Simulation summary

* TaCuAl2 [P4/mmm], neutral Al-on-Cu antisite, 32-atom cell, from the pure elements: PET-OMAD-S (machine-learned potential) E_form 0.08 eV
* Hf2ZnC, (10-10) film, about 8 Å thick (on the ordered crystal's own axes): LDA+SOC electronic density of states near the Fermi level (within about 0.2 eV) 0.694 states/eV per atom
* hexagonal As3 Ga3 Ti10 [P-62m, #189], Nb on the Ti site (Nb(Ti)) (next to 2 As, 3 Ga and 10 Ti), 1/20 substitution: DFT-PBEsol substitution energy 0.41 eV
* trigonal Al3 Co1 Ru2 [P-3m1, #164], (11-20) surface, 10.4-Å-thick slab: DFT-HSE06 total magnetic moment per atom 0.21 μ_B/atom
* rhombohedral Ge1 Ni3 Pd1 Si3 [R3, #146], neutral vacancy on the Ni sublattice (V(Ni)), pure-element reservoirs, 32-atom supercell: DFT-r2SCAN E_form 0.62 eV
* monoclinic Au3 Sn2 Sr1 [C2/m, #12], (001) surface, 13.2-Å-thick slab: DFT-PBEsol surface energy 0.70 J/m^2
* monoclinic Cd4 Hg1 S3 Te2 [Cm, #8]: DFT-HSE06 calculated largest gap near E_F 0.970 eV, calculated gap between the highest occupied and lowest unoccupied levels 0.970 eV
* Ag2 In1 Y1, (110) thin film, approximately 10 Å thick, with Au on the outermost Ag sites: rev-vdW-DF2 calculated bandgap energy 0.00 eV